Computed values

Compound	Case	Method	Remark	Result
Br substituting for one Si atom at a depth of 0.5 Å in Si/Ti-terminated C54-TiSi2(131)	a < b < c setting, Br relaxes off-site	rev-vdW-DF2	this method missed its lab check on pure metals; metastable, as the impurity lies lower away from the site	substitution energy ΔE_sub (Br source: HBr gas minus 0.5 H2, Si sink: solid Si) 0.05 eV; segregation energy E_seg with respect to the same type of site at a depth of 4.6 Å (negative if this site is favoured) -1.58 eV
one In atom filling a single Ti vacancy 0.2 Å beneath the Si/Ti-terminated (0001) facet of Ti5Si3	-	BEEF-vdW on rescaled rev-vdW-DF2 geometries	the same calculation in rev-vdW-DF2 missed its lab check on pure metals	formation energy of substitutional In at the Ti site relative to InH3(g) − 3/2 H2(g) and Ti(s) -1.70 eV; segregation energy E_seg with respect to the same type of site at a depth of 5.1 Å (negative if this site is favoured) -1.63 eV